Simulation summary

Q: What does r²SCAN+rVV10 give for VLi$_{2}$Cs$_{2}$Te$_{4}$ [C222, no. 21]?
A: The plasma frequency ω$_{p}$ is 0.68 eV, the square root of the mean-square Fermi velocity is 1.92 ×10⁵ m/s, the ρλ is 206 ×10⁻¹⁶ Ω m², the lowest plasma frequency ω$_{p}$ is 0.42 eV, the largest principal plasma frequency is 0.82 eV and the best-axis ρλ is 144 ×10⁻¹⁶ Ω m².

Task: estimate the r2SCAN result for Ho5Ru19P12 [P-62m].
Answer: plasma frequency ω$_{p}$ 2.05 eV, square root of the mean-square Fermi velocity 2.42 ×10⁵ m/s, ρλ 30.2 ×10⁻¹⁶ Ω m², lowest plasma frequency ω$_{p}$ 1.31 eV, largest principal plasma frequency 3.03 eV and best-axis ρλ 14.0 ×10⁻¹⁶ Ω m²

Task: estimate the r2SCAN result for Mn2Pd6Au [Fmmm].
Answer: plasma frequency ω$_{p}$ 5.47 eV, square root of the mean-square Fermi velocity 5.78 ×10⁵ m/s, ρλ 11.0 ×10⁻¹⁶ Ω m², lowest plasma frequency ω$_{p}$ 5.26 eV, largest principal plasma frequency 5.65 eV and best-axis ρλ 10.1 ×10⁻¹⁶ Ω m²

Task: estimate the r2SCAN result for MnCuBi$_{2}$S$_{5}$ [Cmc2$_{1}$, no. 36].
Answer: plasma frequency ω$_{p}$ 0.86 eV, square root of the mean-square Fermi velocity 1.55 ×10⁵ m/s, ρλ 109 ×10⁻¹⁶ Ω m², lowest plasma frequency ω$_{p}$ 0.45 eV, largest principal plasma frequency 1.01 eV and best-axis ρλ 78.5 ×10⁻¹⁶ Ω m²

Task: estimate the r²SCAN+rVV10 result for La4RhPtTe2 [P2/m].
Answer: plasma frequency ω$_{p}$ 2.81 eV, square root of the mean-square Fermi velocity 3.35 ×10⁵ m/s, ρλ 23.7 ×10⁻¹⁶ Ω m², lowest plasma frequency ω$_{p}$ 2.73 eV, largest principal plasma frequency 2.95 eV and best-axis ρλ 22.2 ×10⁻¹⁶ Ω m²

Q: What does r2SCAN give for PdTiAs [P$\bar{6}$2m, no. 189]?
A: The plasma frequency ω$_{p}$ is 0.83 eV, the square root of the mean-square Fermi velocity is 1.87 ×10⁵ m/s, the ρλ is 162 ×10⁻¹⁶ Ω m², the lowest plasma frequency ω$_{p}$ is 0.75 eV, the largest principal plasma frequency is 0.87 eV and the best-axis ρλ is 143 ×10⁻¹⁶ Ω m².

Q: What does r2SCAN give for Sr2In2Sn [C2/m]?
A: The plasma frequency ω$_{p}$ is 2.59 eV, the square root of the mean-square Fermi velocity is 5.63 ×10⁵ m/s, the ρλ is 42.0 ×10⁻¹⁶ Ω m², the lowest plasma frequency ω$_{p}$ is 1.19 eV, the largest principal plasma frequency is 3.68 eV and the best-axis ρλ is 21.1 ×10⁻¹⁶ Ω m².

Task: estimate the r2SCAN result for CoRuSi [P4/nmm].
Answer: plasma frequency ω$_{p}$ 3.00 eV, square root of the mean-square Fermi velocity 2.44 ×10⁵ m/s, ρλ 15.7 ×10⁻¹⁶ Ω m², lowest plasma frequency ω$_{p}$ 2.58 eV, largest principal plasma frequency 3.19 eV and best-axis ρλ 12.9 ×10⁻¹⁶ Ω m²

Q: What does r2SCAN give for PtLaCaGe$_{2}$ [C2/m, no. 12]?
A: The plasma frequency ω$_{p}$ is 2.56 eV, the square root of the mean-square Fermi velocity is 3.71 ×10⁵ m/s, the ρλ is 30.0 ×10⁻¹⁶ Ω m², the lowest plasma frequency ω$_{p}$ is 1.61 eV, the largest principal plasma frequency is 3.40 eV and the best-axis ρλ is 18.3 ×10⁻¹⁶ Ω m².

Task: estimate the r2SCAN result for Sn$_{2}$Au$_{3}$Si [C2/c, no. 15].
Answer: plasma frequency ω$_{p}$ 4.56 eV, square root of the mean-square Fermi velocity 7.13 ×10⁵ m/s, ρλ 18.5 ×10⁻¹⁶ Ω m², lowest plasma frequency ω$_{p}$ 4.06 eV, largest principal plasma frequency 4.82 eV and best-axis ρλ 16.4 ×10⁻¹⁶ Ω m²

Q: What does r2SCAN give for V$_{2}$Ta$_{3}$B$_{6}$ [Cmmm, no. 65]?
A: The plasma frequency ω$_{p}$ is 4.52 eV, the square root of the mean-square Fermi velocity is 5.24 ×10⁵ m/s, the ρλ is 13.3 ×10⁻¹⁶ Ω m², the lowest plasma frequency ω$_{p}$ is 4.23 eV, the largest principal plasma frequency is 4.68 eV and the best-axis ρλ is 12.4 ×10⁻¹⁶ Ω m².

Task: estimate the r2SCAN result for Rh$_{4}$CoY$_{5}$ [P4/mmm, no. 123].
Answer: plasma frequency ω$_{p}$ 3.54 eV, square root of the mean-square Fermi velocity 5.05 ×10⁵ m/s, ρλ 21.9 ×10⁻¹⁶ Ω m², lowest plasma frequency ω$_{p}$ 3.44 eV, largest principal plasma frequency 3.75 eV and best-axis ρλ 21.3 ×10⁻¹⁶ Ω m²